First-principles data

defect chalcopyrite cadmium gallium selenide by r²SCAN+rVV10 -> enthalpy of formation -0.7 eV/atom
NbOCl$_3$ (niobium oxytrichloride) (P$\bar{4}$2$_1$m) by r²SCAN and r²SCAN+rVV10 -> static dielectric constant κ 7